* TaW3 (Immm): GGA-PBEsol compression modulus 294 GPa
* Sc₂ZrZnN (P4/mmm): PET-OMat-S (machine-learned potential) compression modulus 115 GPa
* Ti₆Zn₂C (P-62m): MACE-MPA-0 (machine-learned potential) compression modulus 125 GPa
* In₄GaN₃As₂ (R3m): PET-MAD-S 1.6 (machine-learned potential) compression modulus 89 GPa
* V2W (I4/mmm): GGA-PBEsol compression modulus 233 GPa
* Ca2Au2PSb (P3m1): SevenNet-l3i5 (machine-learned potential) compression modulus 52 GPa
* BeZnGe₂Sb₄ (I-4): SevenNet-l3i5 (machine-learned potential) compression modulus 39 GPa
* NaCdBi (F-43m): PET-MAD-S 1.6 (machine-learned potential) compression modulus 33 GPa